Simulation summary

rev-vdW-DF2 gives the reaction PO* → O* + P* on Pt(111) a O-P distance in the transition state (breaking bond) of 2.21 Å, a magnitude of the transition state's imaginary frequency (rigid slab) of 242 cm-1, a net Bader charge on the adsorbate in the transition state of -0.13 e and a zero-point correction to the forward barrier of -0.05 eV.